DFT results

At the r2SCAN+D4+SOC level, the neutral point defect Va<sub>Ga</sub> in GaSb (gallium(III) antimonide) (32-atom cell, Sb-rich) (remark: doubtful: it includes the strain energy of another functional's geometry) shows a formation energy of 2.12 eV.
At the rev-vdW-DF2 level, the neutral point defect Va<sub>Ti</sub> (site 1 of 2) in Pt<sub>2</sub>Ti<sub>2</sub>GeSi (R3m, no. 160) (24-atom cell, from the pure elements) (remark: doubtful: it includes the strain energy of another functional's geometry) shows a formation energy of 4.24 eV.
At the PET-OMat-S (machine-learned potential) level, a neutral Hf vacancy in HfTe2 (P-3m1) (27-atom cell, Hf-rich) (remark: doubtful: it includes the strain energy of another functional's geometry) shows a formation energy of 3.92 eV.
According to MACE-MPA-0 (machine-learned potential), the neutral point defect Va<sub>Zn</sub> (site 2 of 4) in Zn<sub>4</sub>CdSSe<sub>4</sub> (Cm, no. 8) (30-atom cell, from the pure elements) has a formation energy of 2.78 eV.
At the DFT (LDA) level, the neutral point defect N<sub>i</sub> in rock-salt niobium(IV) carbide (54-atom cell, C-rich) (remark: doubtful: it includes the strain energy of another functional's geometry) shows a formation energy of 2.13 eV.
At the DFT-PBE level, the neutral point defect N<sub>i</sub> in AlB<sub>2</sub>N<sub>3</sub> (Cmc2<sub>1</sub>, no. 36) (48-atom cell, from the pure elements) shows a formation energy of 4.27 eV.
At the PET-MAD-S 1.6 (machine-learned potential) level, a neutral Hg vacancy in Hg4TeS3 (P-43m) (32-atom cell, from the pure elements) shows a formation energy of 1.45 eV.
According to DFT (LDA), the neutral point defect Va<sub>C</sub> in Ti<sub>3</sub>CN<sub>2</sub> (P2<sub>1</sub>/m, no. 11) (24-atom cell, from the pure elements) has a formation energy of 1.06 eV.
According to PBE+D3(BJ), the neutral point defect H<sub>i</sub> in MgGeN<sub>2</sub> (magnesium germanium nitride) (R-3m, no. 166) (28-atom cell, from the pure elements) (remark: doubtful: it includes the strain energy of another functional's geometry) has a formation energy of 2.68 eV.
At the r2SCAN+rVV10 level, the neutral point defect Va<sub>O</sub> (site 6 of 6) in ordered W<sub>0.5</sub>Mo<sub>0.5</sub>O<sub>3</sub> (Pm, no. 6) (32-atom cell, from the pure elements) (remark: doubtful: it includes the strain energy of another functional's geometry) shows a formation energy of 3.91 eV.
According to PBEsol+D3(BJ), the neutral point defect Va<sub>Rb</sub> in AuRb<sub>3</sub>O<sub>2</sub> (R-3c, no. 167) (24-atom cell, from the pure elements) (remark: doubtful: it includes the strain energy of another functional's geometry) has a formation energy of 2.40 eV.
At the PET-OMat-S+D3(BJ) (machine-learned potential) level, the neutral point defect Cu<sub>i</sub> in bromargyrite (silver(I) bromide) (32-atom cell, Ag-rich) shows a formation energy of 1.28 eV.
According to SevenNet-0 (machine-learned potential), the neutral point defect Va<sub>B</sub> in Ru<sub>2</sub>ThB<sub>2</sub> (Fddd, no. 70) (30-atom cell, from the pure elements) has a formation energy of 1.26 eV.
According to DFT-PBEsol, the neutral point defect Va<sub>S</sub> in a sheet of WS<sub>2</sub> (tungsten disulphide) (36-atom cell, S-rich) has a formation energy of 3.06 eV.
At the LAK level, the neutral point defect Al<sub>Cu</sub> (13-fold site) in AlCu<sub>2</sub>Ag<sub>2</sub> (I4mm, no. 107) (25-atom cell, from the pure elements) (remark: doubtful: it includes the strain energy of another functional's geometry) shows a formation energy of -0.33 eV.
At the PET-OMat-S (machine-learned potential) level, the neutral point defect Va<sub>Sc</sub> in Cu<sub>2</sub>ZrSc (P4/mmm, no. 123) (32-atom cell, from the pure elements) shows a formation energy of 2.19 eV.
At the DFT-PBEsol level, a neutral Nb-on-Al antisite in TiNbRu4Al2 (R-3m) (32-atom cell, from the pure elements) shows a formation energy of 0.49 eV.
At the DFT-PBE level, a neutral N vacancy (site 2 of 3) in ZrTi7N4 (Amm2) (24-atom cell, from the pure elements) shows a formation energy of 4.18 eV.
According to r2SCAN+rVV10, a neutral Se-on-Mo antisite (next to 3 Se and 3 Te) in Mo2SeTe3 (P3m1) (24-atom cell, from the pure elements) has a formation energy of 4.79 eV.
At the SevenNet-l3i5 (machine-learned potential) level, a neutral N vacancy (site 3 of 3) in Nb4CN3 (Cm) (24-atom cell, from the pure elements) shows a formation energy of 3.21 eV.
According to DFT-PBEsol, the neutral point defect Va<sub>Ag</sub> in L12 AgCu<sub>3</sub> (Pm-3m, no. 221) (32-atom cell, Ag-rich) has a formation energy of 1.22 eV.
At the MACE-MPA-0 (machine-learned potential) level, a neutral Sc vacancy (site 2 of 2) in Sc4InN5 (C2/m) (30-atom cell, from the pure elements) shows a formation energy of 7.22 eV.
At the DFT-r2SCAN level, the neutral point defect Va<sub>Si</sub> (site 3 of 4) in Pt<sub>3</sub>TiSi<sub>4</sub> (Pm, no. 6) (32-atom cell, from the pure elements) shows a formation energy of 1.79 eV.
At the DFT-r2SCAN level, the neutral point defect Li<sub>i</sub> in TiSi2-type Al<sub>2</sub>Ru (24-atom cell, Al-rich) shows a formation energy of 4.73 eV.
At the DFT-PBE level, a neutral Si vacancy in a sheet of SiTe2 (36-atom cell, Te-rich) (remark: doubtful) shows a formation energy of 1.52 eV.
At the SCAN level, a neutral Ge vacancy (site 5 of 7) in Ge7Si3 (R3m) (40-atom cell, Ge-rich) (remark: doubtful: it includes the strain energy of another functional's geometry) shows a formation energy of 2.86 eV.
At the PET-OMat-S (machine-learned potential) level, the neutral point defect N<sub>i</sub> in Zn<sub>3</sub>Ni<sub>2</sub>Si (Fd-3m, no. 227) (24-atom cell, from the pure elements) shows a formation energy of 2.00 eV.
According to PET-OMat-S (machine-learned potential), the neutral point defect N<sub>i</sub> in W<sub>2</sub>Ta<sub>2</sub>GeSi<sub>7</sub> (Cm, no. 8) (36-atom cell, from the pure elements) has a formation energy of 1.64 eV.
At the DFT-PBE level, the neutral point defect K<sub>Ag</sub> in AgLiKI<sub>3</sub> (Pmm2, no. 25) (24-atom cell, from the pure elements) (remark: doubtful: it includes the strain energy of another functional's geometry) shows a formation energy of -1.68 eV.
According to DFT-PBEsol, a neutral Sb vacancy in rhombohedral Sb (R-3m) (under -2% of biaxial strain in the (0001) plane, 32-atom cell, from the pure elements) has a formation energy of 1.20 eV. As measured, Sb (rhombohedral, R-3m) has a vacancy formation energy of 1.4 eV.
According to WC, a neutral Li interstitial in TiPtSi (F-43m) (24-atom cell, from the pure elements) (remark: doubtful: it includes the strain energy of another functional's geometry) has a formation energy of 0.14 eV.
According to PET-MAD-S 1.6 (machine-learned potential), the neutral point defect Va<sub>N</sub> in B1 indium(III) nitride (32-atom cell, In-rich) has a formation energy of 1.52 eV.